First-principles data

| crystal | case | method | remark | segregation energy from the same sort of site in bulk RuAl (negative if bound) (most stable site) [eV] |
|---|---|---|---|---|
| tungsten replacing aluminum at a Σ5 (210)[001] symmetrical tilt boundary in CsCl-structured RuAl | 0.84 solutes per nm² of boundary | RPBE | not checked against measurements; the solute's site lies off the boundary plane | 0.12 |